Compound	Case	Theory	Remark	Result
fcc Cu Σ3(112)[1-10] symmetric tilt GB with Ta solute	substituting for Cu, 6.39 solute atoms per nm²	r2SCAN + Landauer transport	this method missed its lab check on pure metals' clean boundaries; the solute changed the boundary's structure; may not be converged	solute contribution to the specific grain boundary resistance 0.486 fΩ m²; area-specific resistance 0.591 fΩ m²; mean electron reflectance 40.0 %; Landauer–Büttiker conductance per unit area 0.6762 ×10¹⁵ S/m²
Ta at the Σ5 (310)[001] symmetric tilt grain boundary in bcc Mo	substituting for Mo, 6.37 solute atoms per nm²	r2SCAN + Landauer transport	this method missed its lab check on pure metals' clean boundaries; the solute hardly binds there; the solute's site lies off the boundary plane; may not be converged	solute contribution to the specific grain boundary resistance 0.181 fΩ m²; area-specific resistance 0.849 fΩ m²; mean electron reflectance 51.0 %; Landauer–Büttiker conductance per unit area 0.6012 ×10¹⁵ S/m²
interstitial O at the asymmetric 35.4° grain boundary (1 -4 1)/(-11 -4 5) (Σ27) in fcc Rh	site ranked 75 of 146 from the most stable by a learned potential, 1.09 solute atoms per nm²	r2SCAN + Landauer transport	this method missed its lab check on pure metals' clean boundaries	solute contribution to the specific grain boundary resistance 0.030 fΩ m²; area-specific resistance 0.475 fΩ m²; ⟨R⟩ for electrons impinging from the (1 -4 1) grain 53.0 %; ⟨R⟩ for electrons impinging from the (-11 -4 5) grain 52.6 %; Landauer–Büttiker conductance per unit area 1.111 ×10¹⁵ S/m²
S substituting for Al at the Σ5 (210)[001] symmetric tilt grain boundary in CsCl-type NiAl	1.36 solute atoms per nm²	PBEsol + Landauer transport	the same calculation in r2SCAN missed its lab check on pure metals' clean boundaries; may not be converged	solute contribution to the specific grain boundary resistance -0.002 fΩ m²; area-specific resistance 0.781 fΩ m²; mean electron reflectance 44.4 %; Landauer–Büttiker conductance per unit area 0.5684 ×10¹⁵ S/m²
P at the (21-31) twin boundary in hcp Ru	interstitial, 3.21 solute atoms per nm²	LAK + Landauer transport	the same calculation in r2SCAN missed its lab check on pure metals' clean boundaries; may not be converged	solute contribution to the specific grain boundary resistance -0.033 fΩ m²; area-specific resistance 0.745 fΩ m²; mean electron reflectance 53.0 %; Landauer–Büttiker conductance per unit area 0.7121 ×10¹⁵ S/m²
RuAl (CsCl structure) Σ3 (112)[1-10] STGB containing Mo substituted for Ru	2.29 solute atoms per nm²	PBEsol + Landauer transport	the same calculation in r2SCAN missed its lab check on pure metals' clean boundaries; may not be converged	solute contribution to the specific grain boundary resistance 0.321 fΩ m²; area-specific resistance 0.944 fΩ m²; mean electron reflectance 56.3 %; Landauer–Büttiker conductance per unit area 0.5971 ×10¹⁵ S/m²
Sc solutes at the symmetric Σ11 (113)[1-10] tilt boundary in fcc Ir	substituting for Ir, 8.16 solute atoms per nm²	PBEsol with spin–orbit coupling + Landauer transport	the same calculation in r2SCAN missed its lab check on pure metals' clean boundaries; may not be converged	solute contribution to the specific grain boundary resistance 0.92 fΩ m²; area-specific resistance 1.25 fΩ m²; mean electron reflectance 70.7 %; Landauer–Büttiker conductance per unit area 0.5669 ×10¹⁵ S/m²
fluorite CoSi2 Σ11 (113)[1-10] symmetric tilt boundary with Al replacing Si	1.07 solute atoms per nm²	r2SCAN + Landauer transport	this method missed its lab check on pure metals' clean boundaries; may not be converged	solute contribution to the specific grain boundary resistance -0.26 fΩ m²; area-specific resistance 1.73 fΩ m²; mean electron reflectance 58.1 %; Landauer–Büttiker conductance per unit area 0.3362 ×10¹⁵ S/m²
Ti substituted for Si at the (011) twin boundary in TiSi2 (C54 structure)	3.53 solute atoms per nm², with a the shortest axis and c the longest	LAK + Landauer transport	the same calculation in r2SCAN missed its lab check on pure metals' clean boundaries; may not be converged	solute contribution to the specific grain boundary resistance 0.894 fΩ m²; area-specific resistance 1.71 fΩ m²; mean electron reflectance 51.2 %; Landauer–Büttiker conductance per unit area 0.3000 ×10¹⁵ S/m²